{"formula": "InAl2As2Sb", "sg": "Imm2", "case": "+1.6% uniaxial strain along [010], other dimensions held", "xc": "HSE06", "calculated smallest direct gap [eV]": 1.307}
{"formula": "tetragonal KAgTe", "sg": "P4/nmm", "case": "ε_[100] = +0.5%, uniaxial", "xc": "HSE03", "calculated smallest direct gap [eV]": 1.434}
{"formula": "antifluorite dipotassium oxide", "xc": "PBE0", "calculated smallest direct gap [eV]": 4.078}
{"formula": "monoclinic ZrGe2SiO8", "sg": "C2", "case": "-3% (001) biaxial strain", "xc": "PBE", "calculated smallest direct gap [eV]": 4.242}
{"formula": "monoclinic KAu3S2", "sg": "C2/m", "xc": "HSE06@PBE", "calculated smallest direct gap [eV]": 2.258}
{"formula": "tetragonal Y2Sc2InN5", "sg": "I4/mmm", "case": "-0.5% (001) biaxial strain", "xc": "mBJ", "calculated smallest direct gap [eV]": 1.296}
{"formula": "Zn2Al2O5", "sg": "P63/mmc", "case": "-3% biaxial strain in the (10-10) plane", "xc": "LDA", "calculated smallest direct gap [eV]": 2.406}
{"formula": "orthorhombic Pb3ZrTi2O9", "sg": "Pmm2", "case": "+1% (001) biaxial strain", "xc": "HSE06", "calculated smallest direct gap [eV]": 3.625}
{"formula": "triclinic Sc2AlIn3N6", "sg": "P1", "case": "5 GPa", "xc": "LDA", "calculated smallest direct gap [eV]": 1.772}
{"formula": "HfZrSe4", "sg": "P-3m1", "xc": "r2SCAN", "calculated smallest direct gap [eV]": 1.361}
{"formula": "cubic Y3TlZnP4", "sg": "P-43m", "case": "3 GPa", "xc": "HSE06@PBE", "calculated smallest direct gap [eV]": 2.128}
{"formula": "SnO", "case": "sheet", "xc": "LDA", "calculated smallest direct gap [eV]": 2.771}
{"formula": "sinoite (disilicon dinitride oxide)", "case": "-4.5% (010) biaxial strain", "xc": "PBE0@PBE", "calculated smallest direct gap [eV]": 8.028}
{"formula": "trigonal WMoS2Te2", "sg": "P3m1", "xc": "LDA", "calculated smallest direct gap [eV]": 1.148}
{"formula": "GeSi5N8", "sg": "I-4", "case": "+3% biaxial strain in the (001) plane, other dimensions held", "xc": "HSE06@PBE", "calculated smallest direct gap [eV]": 4.824}
{"formula": "WMoTe4", "sg": "P-3m1", "case": "+1.5% biaxial strain in the (0001) plane, other dimensions held", "xc": "rev-vdW-DF2", "calculated smallest direct gap [eV]": 0.802}